Computed values

| formula | symmetry | system | functional | substitution energy [eV] |
|---|---|---|---|---|
| tantalum niobium vanadium carbide (Ta₄NbV₃C₈) | Pmm2 | phosphorus on the carbon site (site 4 of 6), 1/16 substitution | PBEsol | 1.80 |